DFT results

Within r²SCAN, YPt₂Sn (101̄0) (space group P6₃/mmc) (outermost layer a half-occupied layer of Sn, subsurface YPt₂) is found to have a vertical relaxation of surface tin (negative towards the centre of the slab) of 0.04 Å.
Within r²SCAN, the (0001) surface of Y4Ag2GaAl (space group R-3m) (ending in Ag over Y) is found to have a vacuum work function of 3.34 eV.
CaMnF₆ (011̄2) (space group R3̄) (outermost layer F, subsurface 2 F, from the bulk band edges) was studied in r²SCAN+U, where its valence band maximum below the vacuum level equals 9.83 eV.
Ba₅Bi₂O₁₀ (001) (space group Cc) (outermost layer a half-occupied layer of O, subsurface Ba and O, from the bulk band edges) was studied in r²SCAN, where its valence band maximum below the vacuum level equals 3.19 eV.
MnAsS₄ (100) (space group C2/m) (outermost layer 2 S, subsurface MnAs) was studied in r²SCAN+rVV10, where its cleavage energy equals 20.4 meV/Å^2 and its isotropic surface stress f (tensile positive) equals 0.1 N/m.
orthorhombic Y₂W₃O₁₂ (011) (space group Pbcn) (outermost layer O (out of 3 O), subsurface O, WO, O, O, O, 2 O (out of 3 O) and O, from the bulk band edges) was studied in r²SCAN, where its conduction band minimum below the vacuum level equals 3.64 eV.
Within r²SCAN, Ti₂Mo₂Ru (101) (space group I4/mmm) (outermost layer Ti, subsurface Mo) is found to have a vacuum work function of 3.40 eV.
Zinc-site lithium (Li_{Zn}) in chalcopyrite ZnSiP₂ (space group I4̄2d) was studied in HSE, where its (-/0) charge transition level above the VBM equals 0.04 eV and its (-/0) charge transition level below the CBM equals 1.94 eV.
Within r²SCAN with HSE06 band edges, phosphorus-site sulfur (S_{P}) in Ca₅P₈ (space group C2/m) (Wyckoff 4i, x = 0.28, y = 0, z = 0.74, growth conditions giving the defect its lowest formation energy) is found to have a formation energy (charge +1, Fermi level at VBM) of 0.12 eV and a formation energy (charge -1, Fermi level at VBM) of 2.85 eV.
Within r²SCAN, CrB-type ZrAl (001) (outermost layer ZrAl, subsurface ZrAl) is found to have an isotropic surface stress f (tensile positive) of 2.0 N/m.
Within HSE, BiCu₃O₂(SeO₃)₂Cl (space group Pmmn) is found to have a calculated monolayer band gap of 3.15 eV.
Within HSE, the tungsten–lanthanum complex (W_{Hf}–La_{Zr}) in HfZrO₄ (space group Pc) (compositionally ordered alloy) (remark: the host may rearrange around La_Zr(+2)) is found to have a binding energy Eb (positive means attraction) for Fermi level at the host's own trapped hole's level of 0.00 eV.
Within HSE, the nitrogen–arsenic complex (N_{O}–As_{Si}) in alpha-quartz SiO₂ (space group P3₂21) (remark: the host may rearrange around As_Si–N_O(-2)) is found to have a magnetic moment (q = -2) of 0 μ_B.
The tin–carbon complex (Sn_{In}–C_{O}) in bixbyite In₂O₃ was studied in HSE (remark: C_O–Sn_In(+7) has rearranged away from the named sites; C_O–Sn_In(+7) may not be converged), where its metastable (6+/7+) charge transition level above the VBM equals 0.79 eV and its metastable (6+/7+) charge transition level below the CBM equals 1.81 eV.
Within r²SCAN with HSE06 band edges, Bi on Al's site in rhombohedral BiAlO3 (space group R3c) (remark: further charges may be stable) is found to have a spectral width of the emission at T = 300 K (h⁺ capture, initial q = 0) of 0.56 eV.
Sb₂O₅ (201̄) (space group C2/c) (outermost layer O (out of 3 O), subsurface a half-occupied layer of Sb, O, 2 O (out of 3 O) and O, from the bulk band edges) was studied in HSE (remark: The electron affinity lies outside the usual range, so it may be wrong), where its conduction band minimum below the vacuum level equals 9.15 eV.